amorphous In-Ga-Zn-O (In:Ga:Zn = 5:1:6), Zn atom (bonded to 4 O at 1.90 to 2.07 Å) (the higher in coupling of 2 such), non-defective cell, melt-quench realization 5; HSE06 on r2SCAN geometries (remark: such values missed their lab check; a learned potential made the glass; the sign means little, as η is near 1); quadrupole coupling C_Q of ⁶⁷Zn: 21.9 MHz
HNMe2 adsorbed on bare TaC(100), coverage 0.78 per nm², intact; vdW-DF2; shortest bond from adsorbate N to surface Ta: 2.49 Å
H2O adsorbed on Ru(0001) precovered with 5.9 C2H5 per nm², 1.02 nm² cell; rev-vdW-DF2 (remark: this method missed its lab check on clean surfaces; it binds differently on the clean surface); change in adsorption energy from the clean surface (positive if weaker): 0.41 eV
CH3CH2I* → CH3CHI* + H* on Ir(111) precovered with 4.8 I/nm², supercell area of 1.03 nm²; harmonic transition-state theory on RPBE//rev-vdW-DF2 (remark: an adsorbed state may be short-lived); log10 of the backward rate constant in s⁻¹ (300 °C, per site at unit coverages): 6.3
ferroelectric orthorhombic hafnium oxide, Y_Hf-V_O pair, charge +2, spin 1/2, on the O site with 3 Hf at a mean 2.10 Å, about C1 symmetry, nucleus: Y with 7 O at 2.17 to 2.82 Å, part of the defect, 2.34 Å from the atom with the most spin; r2SCAN on HSE06 geometries (remark: the electron may be partly the host's own; the isotropic part lacks core polarization); isotropic ⁸⁹Y hyperfine coupling a: 1.21 MHz; axial ⁸⁹Y hyperfine coupling b (A∥ = a + 2b): -0.65 MHz
4H-silicon carbide, N_C-O_C pair, at two h-type C lattice sites, spin moment 0 μB in the +3 charge state and 1 μB in the +2 charge state; HSE06 + one-dimensional multiphonon theory (remark: the pair isn't bound at some charges; the repulsion is overstated; such values missed their lab check badly, and real capture can be far faster); direct multiphonon capture cross-section at 300 K (hole capture at charge +2): 9.2e-22 cm²; direct multiphonon capture cross-section at 150 K (hole capture at charge +2): 2.2e-23 cm²; direct multiphonon capture cross-section at 450 K (hole capture at charge +2): 7.1e-21 cm²; direct multiphonon capture coefficient at 300 K (hole capture at charge +2): 8.4e-15 cm³/s; activation energy of the capture cross-section near 300 K (hole capture at charge +2): 0.13 eV
B4 zinc oxide, Co_Zn center, neutral charge state, spin moment 3 μB, defect density 1×10²⁰ cm⁻³; PBEsol (partly with r2SCAN force constants) + T-matrix and Boltzmann transport (remark: the same calculation in r2SCAN missed its lab check; leaves out scattering by the defect's spin or reorientation; the change in the bonds probably reaches beyond the atoms calculated; sensitive to a small gap between the defect's levels); mean phonon-defect scattering rate from the force-constant change alone (1.5 THz): 0.20 ns⁻¹; mean phonon-defect scattering rate from the force-constant change alone (2 THz): 0.78 ns⁻¹; mean phonon-defect scattering rate from the force-constant change alone (3 THz): 6.4 ns⁻¹; mean phonon-defect scattering rate from the force-constant change alone (4 THz): 7.6 ns⁻¹
amorphous Ga-Zn oxide (Ga:Zn = 1:2), Zn atom (bonded to 4 O; 3.60 Å from the defect) at an O vacancy with one H 3.9 Å away (charge -1; as H on metal; the missing O was bonded to 1 Ga and 3 Zn; the metals nearest to the vacant site are Zn at 1.5 Å, Zn at 1.6 Å, Zn at 1.8 Å, Zn at 2.0 Å and Zn at 3.3 Å); r2SCAN meta-GGA (remark: not checked against measurements; a learned potential made the glass; metals trap two of the electrons, and in HSE06 such forms are almost never as stable as charge +1; without the cell's charged background, about 0.2 eV higher per unit of positive charge; with the core hole its sign may differ); initial-state Zn 1s binding-energy shift (relative to its element's mean in the defect-free film): 0.24 eV; initial-state Zn 1s binding-energy shift (relative to the same atom without the defect): 0.10 eV